formula & symmetry & method & result \\
\hline
MoZr$_2$Si$_2$(310) & P4/mbm & r2SCAN & work function 4.21 eV \\
GaBe$_2$LiSe$_4$(103) & I$\bar{4}$ & r2SCAN & surface energy γ 0.55 J m-2 \\
VMg$_2$B$_5$(111) & Cmcm & r2SCAN & work function 4.08 eV \\
Al$_2$TlPd$_2$Ir & P4/nmm & r2SCAN & density 10.63 g/cc; formation energy with respect to competing phases 68 meV per atom; cohesive energy (E$_{coh}$) 4.79 eV per atom; Fermi-level density of states 0.27 per eV per atom \\
TlIn$_3$O$_8$H$_5$F & Pmn2$_1$ & DD-r2SCANH with spin-orbit coupling & calculated energy gap 3.67 eV \\
Zn$_3$MgTe$_4$ & P$\bar{4}$3m & r2SCAN+rVV10 & incompressibility 48 GPa \\
BiLa$_3$S$_3$ & P2$_1$3 & r2SCAN+rVV10 & density 6.41 g/cc; formation energy with respect to competing phases 84 meV per atom; cohesive energy (E$_{coh}$) 5.60 eV per atom \\
SrTeSe3 & Pnma & r2SCAN+rVV10 & calculated energy gap 0.17 eV \\